Calculated properties

When FeNiB [Fmmm] (+3% uniaxial strain along [001]) is calculated with GGA-PBE, the DOS near E_F (about ±0.2 eV) is 0.830 states/eV per atom, the spin polarization ratio near the Fermi energy is 0.04 % and the maximum local spin moment is 1.589 μ_B. When PbSiGe2 [P3m1] (+1.2% shear strain between [11-20] and [1-100]) is calculated with r²SCAN+rVV10 (remark: doubtful: it includes the strain energy of another functional's geometry), the E_strained − E_unstrained is 0.410 meV/atom. We ran PET-OMat-S (machine-learned potential) on Fe2CoMn [P4/mmm] and found that its B_0 is 196 GPa. We ran GGA-PBEsol on Cs4Ti2S5 [Cm] and found that its ΔE_f is -1.2 eV per atom.